DFT results

We ran r2SCAN meta-GGA on ScTi2Ru3 in Cmmm and found that its formation energy is -0.76 eV per atom.
When In4Ge4O13F in F-43m, #216 is calculated with r2SCAN+rVV10, the formation energy is -1.85 eV per atom.
When Ni3CuGe6 in I4/mmm, #139 is calculated with r2SCAN meta-GGA, the formation energy is 0.02 eV per atom.
When ReB3 in P-3m1, #164 is calculated with r2SCAN meta-GGA, the formation energy is -0.31 eV per atom.
When Mg2Cd2Te3I2 in I-4m2, #119 is calculated with rev-vdW-DF2, the formation energy is -0.70 eV per atom.
When LiHoS2 in R-3m is calculated with r2SCAN+rVV10, the formation energy is -2.15 eV per atom.
When Cs2In3 in I4/mmm, #139 is calculated with r2SCAN meta-GGA, the formation energy is -0.31 eV per atom.
We ran r2SCAN meta-GGA on Ba2Sr2Ga5AlO12Te in C2, #5 and found that its formation energy is -2.53 eV per atom.
We ran r2SCAN+U on CoTiNb2O8 in C2, #5 and found that its formation energy is -2.78 eV per atom.
When OsIr3Al4 in Im-3m, #229 is calculated with r2SCAN meta-GGA, the formation energy is -0.95 eV per atom.
We ran r2SCAN+rVV10 on ordered InSe0.25S0.75 in R3m, #160 and found that its formation energy is -0.68 eV per atom.
We ran r2SCAN meta-GGA on Sr7LaPt2 in R-3m, #166 and found that its formation energy is -0.46 eV per atom.
When CaMgZr3C2O3 in R3m, #160 is calculated with r2SCAN meta-GGA, the formation energy is -2.19 eV per atom.
We ran r2SCAN meta-GGA on CaTa2O6 in P42/mnm, #136 and found that its formation energy is -3.22 eV per atom.
When V2O3F in P4/m, #83 is calculated with r2SCAN+U, the formation energy is -2.62 eV per atom.
When Cs4Zn6Ga4SnBi12 in I-43m, #217 is calculated with r2SCAN meta-GGA, the formation energy is -0.21 eV per atom.
We ran r2SCAN meta-GGA on γ-SmB3O6 and found that its formation energy is -2.96 eV per atom.
We ran r2SCAN meta-GGA on Cd2Ge3TeS5 in Cc and found that its formation energy is -0.38 eV per atom.
When TbGeO3F in Cmc21, #36 is calculated with r2SCAN meta-GGA, the formation energy is -2.89 eV per atom.
We ran r2SCAN meta-GGA on TiSiO4 in Cmc21 and found that its formation energy is -3.04 eV per atom.
When Ti3V5Al in Imm2 is calculated with DFT (PBEsol), the formation energy is -0.01 eV per atom.
We ran r2SCAN meta-GGA on Ag4AsPSe6 in Cm, #8 and found that its formation energy is -0.13 eV per atom.
We ran r2SCAN meta-GGA on ThHg3 in P63/mmc, #194 and found that its formation energy is -0.32 eV per atom.
When SrMg2Ga2N4 in P4/m, #83 is calculated with r2SCAN meta-GGA, the formation energy is -0.83 eV per atom.
When Zn2SiAs5 in I-42m, #121 is calculated with r2SCAN meta-GGA, the formation energy is -0.11 eV per atom.
When SrCaYInTe4 in P2/m is calculated with HSEsol, the formation energy is -1.51 eV per atom.
We ran r2SCAN meta-GGA on CsSbO(OH)4 in P-1, #2 and found that its formation energy is -1.40 eV per atom.
We ran r2SCAN meta-GGA on Sr2LaAlGe2O9 in P3m1 and found that its formation energy is -2.85 eV per atom.
When CaGa2O4 in Cmcm, #63 is calculated with r2SCAN meta-GGA, the formation energy is -2.40 eV per atom.
We ran r2SCAN+rVV10 on SrPb(BO3)2 in R-3, #148 and found that its formation energy is -2.38 eV per atom.
We ran rev-vdW-DF2 on ordered W0.5Mo0.5Se2 in P-6m2, #187 and found that its formation energy is -0.61 eV per atom.
When AgCuMgGeTe4 in I-4, #82 is calculated with r2SCAN meta-GGA, the formation energy is -0.34 eV per atom.